DFT results

Crystal & Space group & Theory & Result \\
\hline
Br5 Sb1 Sr4 & Immm & r2SCAN+rVV10 & Bader volume averaged over Sr sites 20.5 Å^3; Bader volume averaged over Sb sites 53.5 Å^3; Bader volume averaged over Br sites 42.5 Å^3 \\
Al1 Ba2 Zn2 & C2/m & DFT (r2SCAN) & Bader volume averaged over Ba sites 32.9 Å^3; Bader volume averaged over Zn sites 32.6 Å^3; Bader volume averaged over Al sites 24.4 Å^3 \\
C11H13FN2O5 & P-1 & r2SCAN+rVV10 & Bader volume averaged over C sites 7.3 Å^3; Bader volume averaged over H sites 5.2 Å^3; Bader volume averaged over O sites 16.4 Å^3; Bader volume averaged over N sites 12.1 Å^3; Bader volume averaged over F sites 16.2 Å^3 \\
Fe4 P12 Zr1 & Im-3 & DFT (r2SCAN) & Bader volume averaged over Zr sites 13.4 Å^3; Bader volume averaged over Fe sites 9.8 Å^3; Bader volume averaged over P sites 14.8 Å^3 \\
Ir9 Sc1 Ta2 & P4/mmm & DFT (r2SCAN) & Bader volume averaged over Sc sites 8.7 Å^3; Bader volume averaged over Ta sites 11.0 Å^3; Bader volume averaged over Ir sites 16.4 Å^3 \\
NiPt3 & Imm2 & DFT (r2SCAN) & Bader volume averaged over Ni sites 10.4 Å^3 \\
Au1 Mn5 Pd4 & P4/mmm & DFT (r2SCAN) & Bader volume averaged over Mn sites 11.5 Å^3; Bader volume averaged over Pd sites 18.1 Å^3; Bader volume averaged over Au sites 20.4 Å^3 \\
Be1 K1 Te3 Ti1 & P2_1/m & r2SCAN+rVV10 & Bader volume averaged over K sites 21.9 Å^3; Bader volume averaged over Be sites 3.0 Å^3; Bader volume averaged over Ti sites 12.0 Å^3; Bader volume averaged over Te sites 44.1 Å^3 \\
C1 N2 O2 Pr2 & P-3m1 & DFT (r2SCAN) & Bader volume averaged over Pr sites 18.1 Å^3; Bader volume averaged over C sites 8.3 Å^3; Bader volume averaged over O sites 15.0 Å^3; Bader volume averaged over N sites 19.4 Å^3 \\
Al1 Ca6 Zn5 & Cmmm & DFT (r2SCAN) & Bader volume averaged over Ca sites 15.4 Å^3; Bader volume averaged over Zn sites 33.2 Å^3; Bader volume averaged over Al sites 37.3 Å^3 \\
La3As2 & R-3m & r2SCAN+rVV10 & Bader volume averaged over La sites 31.5 Å^3; Bader volume averaged over As sites 35.2 Å^3 \\
La3IrSi2 & Pnma & DFT (r2SCAN) & Bader volume averaged over La sites 24.7 Å^3; Bader volume averaged over Ir sites 26.1 Å^3; Bader volume averaged over Si sites 28.4 Å^3 \\
C7 V8 & P4_332 & DFT (r2SCAN) & Bader volume averaged over V sites 8.4 Å^3; Bader volume averaged over C sites 10.8 Å^3 \\
CsAgInF6 & Imma & DFT (r2SCAN) & Bader volume averaged over Cs sites 41.3 Å^3; Bader volume averaged over Ag sites 15.4 Å^3; Bader volume averaged over In sites 11.1 Å^3; Bader volume averaged over F sites 16.5 Å^3 \\
Cs2 Fe1 Te2 & Ibam & r2SCAN+rVV10 & Bader volume averaged over Cs sites 41.9 Å^3; Bader volume averaged over Fe sites 15.7 Å^3; Bader volume averaged over Te sites 52.5 Å^3 \\
Pb1 Ru4 Sc5 & P4/mmm & DFT (r2SCAN) & Bader volume averaged over Sc sites 10.6 Å^3; Bader volume averaged over Ru sites 23.7 Å^3; Bader volume averaged over Pb sites 30.8 Å^3 \\